DFT results

When a vanadium atom occupying a Si lattice site in RuSi (#221) is calculated with optB86b-vdW on r²SCAN geometries, the atomic magnetic moment of vanadium is 0.03 Bohr magnetons.